reaction Ti(C6H6)* → Ti(cyclo[CCHCHCHCHCH])* + H* on Si-terminated C49-TiSi2(021) (axes a < c < b); rev-vdW-DF2; C-H distance in the transition state (breaking bond) 1.62 Å; magnitude of the transition state's imaginary frequency (rigid slab) 1337 cm-1; net Bader charge on the adsorbate in the transition state 0.14 e; zero-point correction to the forward barrier -0.21 eV
hydrogen transfer from adsorbed CH$_{3}$O to the Si-terminated HfSi(210) surface (b < c < a setting) to form adsorbed HCHO; rev-vdW-DF2; C-H distance in the transition state (breaking bond) 1.71 Å; magnitude of the transition state's imaginary frequency (rigid slab) 846 cm-1; net Bader charge on the adsorbate in the transition state -1.07 e; zero-point correction to the forward barrier -0.19 eV
CH$_{3}$CH(CH)CH$_{3}$* dissociation to CH$_{3}$CH(C)CH$_{3}$* + H* on the (110) face of the γ phase of TiAl, Al-terminated; rev-vdW-DF2; C-H distance in the transition state (breaking bond) 1.64 Å; magnitude of the transition state's imaginary frequency (rigid slab) 911 cm-1; net Bader charge on the adsorbate in the transition state -2.02 e; zero-point correction to the forward barrier -0.14 eV
elementary step CH$_{2}$CC* + O* → CHCC* + OH* on Ru(10$\bar{1}$1); rev-vdW-DF2; C-H distance in the transition state (breaking bond) 1.41 Å; H-O distance in the transition state (forming bond) 1.28 Å; magnitude of the transition state's imaginary frequency (rigid slab) 1602 cm-1; net Bader charge on the adsorbate in the transition state -1.48 e; zero-point correction to the forward barrier -0.18 eV
reaction Ru(tmm)(CO)3* → Ru(CH2C(CH)CH2)(CO)3* + H* on Al-terminated RuAl(100), tmm: trimethylenemethane; rev-vdW-DF2; C-H distance in the transition state (breaking bond) 1.41 Å; magnitude of the transition state's imaginary frequency (rigid slab) 1092 cm-1; net Bader charge on the adsorbate in the transition state -2.36 e; zero-point correction to the forward barrier -0.20 eV
the reaction CH3C(CH3)NCHC* → CH3C(CH2)NCHC* + H* on Si-terminated NiSi2(111); rev-vdW-DF2; C-H distance in the transition state (breaking bond) 1.61 Å; magnitude of the transition state's imaginary frequency (rigid slab) 878 cm-1; net Bader charge on the adsorbate in the transition state -1.77 e; zero-point correction to the forward barrier -0.15 eV
CH$_{3}$NC(ads) → CH$_{2}$NC(ads) + H(ads) on the Mo(110) surface; rev-vdW-DF2; C-H distance in the transition state (breaking bond) 1.54 Å; magnitude of the transition state's imaginary frequency (rigid slab) 945 cm-1; net Bader charge on the adsorbate in the transition state -1.31 e; zero-point correction to the forward barrier -0.16 eV
the reaction CH* → C* + H* on Si-terminated CoSi2(111); rev-vdW-DF2 (remark: the surface itself rearranges); C-H distance in the transition state (breaking bond) 1.63 Å; magnitude of the transition state's imaginary frequency (rigid slab) 838 cm-1; net Bader charge on the adsorbate in the transition state -1.52 e; zero-point correction to the forward barrier -0.16 eV
reaction Ir(EtCp)(chd)* + O* → Ir(cyclo[C(CHCH3)CHCHCHCH])(chd)* + OH* on Ir(111), chd: 1,3-cyclohexadiene; rev-vdW-DF2; C-H distance in the transition state (breaking bond) 1.55 Å; H-O distance in the transition state (forming bond) 1.09 Å; magnitude of the transition state's imaginary frequency (rigid slab) 473 cm-1; net Bader charge on the adsorbate in the transition state -0.20 e; zero-point correction to the forward barrier -0.11 eV
CH$_{3}$CHCHC* → CH$_{2}$CHCHC* + H* on Al/Rh-terminated RhAl(110); rev-vdW-DF2 (remark: the barrier may be far too high, as the path may not begin at the reactant's lowest pose); C-H distance in the transition state (breaking bond) 1.52 Å; magnitude of the transition state's imaginary frequency (rigid slab) 853 cm-1; net Bader charge on the adsorbate in the transition state -0.93 e; zero-point correction to the forward barrier -0.19 eV
CH$_{3}$N(CH$_{2}$)NH$_{2}$(ads) → CH$_{2}$N(CH$_{2}$)NH$_{2}$(ads) + H(ads) on the Cu(111) surface; rev-vdW-DF2; C-H distance in the transition state (breaking bond) 1.79 Å; magnitude of the transition state's imaginary frequency (rigid slab) 681 cm-1; net Bader charge on the adsorbate in the transition state -0.04 e; zero-point correction to the forward barrier -0.22 eV
CH$_{3}$CNCH$_{3}$* → CH$_{3}$CNCH$_{2}$* + H* on Ni/Si-terminated NiSi(111); rev-vdW-DF2 (remark: the surface itself rearranges); C-H distance in the transition state (breaking bond) 1.75 Å; magnitude of the transition state's imaginary frequency (rigid slab) 489 cm-1; net Bader charge on the adsorbate in the transition state -1.62 e; zero-point correction to the forward barrier -0.18 eV